CrIr8 in I4/mmm by DFT (PBEsol) -> electronic density of states near the Fermi level (within about 0.4 eV) 0.846 states/eV per atom
TiCrIr6 in P-6m2 by r²SCAN+rVV10 (remark: doubtful: a missing or small moment may come from starting with too little spin, or none) -> electronic density of states near the Fermi level (within about 0.4 eV) 0.561 states/eV per atom
C15 PuPt2, W substitutional on Pu, site fraction 1/8 by DFT (PBEsol) -> electronic density of states near the Fermi level (within about 0.4 eV) 2.105 states/eV per atom, spin polarization near the Fermi level 72.21 %, total magnetic moment per cell 35.56 Bohr magnetons, largest on-site spin moment 4.923 Bohr magnetons
AgInGa2 in P4/mmm, Au substituting for Ag, 1 in 8 by MS1 -> electronic density of states near the Fermi level (within about 0.4 eV) 0.347 states/eV per atom